Computed values

a V$_3$Mn$_3$C(100) slab (Fd$\bar{3}$m) was studied in DFT (r2SCAN), where its surface energy σ equals 2.8 J/m².

The (130) surface of ErFe4Si2 (Pnnm) was studied in DFT (r2SCAN), where its surface energy σ equals 2.0 J/m².

Within DFT (r2SCAN), the (111) surface of VW (Pm-3m) is found to have a surface energy σ of 3.5 J/m².

Within DFT (r2SCAN), the (104) surface of SmMoMnGe2 (P4/nmm) is found to have a surface energy σ of 1.3 J/m².

Within DFT (r2SCAN), a ZrTi$_3$CrMn$_3$Fe$_4$(11$\bar{1}$) slab (Pm) is found to have a surface energy σ of 2.4 J/m².

a MoMnC(012) slab (Pmn2$_1$) was studied in DFT (r2SCAN), where its surface energy σ equals 2.3 J/m².

The (01-12) surface of Nb6Mn6ZnGaSi4 (P3) was studied in DFT (r2SCAN), where its surface energy σ equals 2.4 J/m².

a NiPo(102) slab (P4/nmm) (no spin) was studied in r2SCAN+rVV10, where its surface energy σ equals 0.4 J/m².

a (201)-oriented monoclinic ReTiCa2O6 surface (#14) was studied in DFT (r2SCAN), where its surface energy σ equals 1.5 J/m².

Within DFT (r2SCAN), the (11-1) surface of La2TiVO6 (C2/m) (remark: perhaps lowered by a distortion) is found to have a surface energy σ of 1.4 J/m².

Within DFT (PBEsol), a Zr$_6$Co$_2$C$_5$N(001) slab (Pmmm) is found to have a surface energy σ of 2.0 J/m².

a LiLa$_3$HfTiO$_9$(010) slab (Pc) was studied in DFT (r2SCAN), where its surface energy σ equals 1.1 J/m².